Simulation summary

Ga₂InP₂As (space group No. 119) ((001) biaxial strain, ε = +1.2%) was studied in DFT (r2SCAN), where its strain perpendicular to the (001) plane equals -1.124 %.